TiAlO3 (R-3), bands: r2scan, kelvin: 600 by r2SCAN+DMFT on the frontier bands at 600 K, paramagnetic => paramagnet's gap by DMFT on the frontier bands 1.9 eV, paramagnet's lasting local moment along one axis by DMFT on the frontier bands 1 μB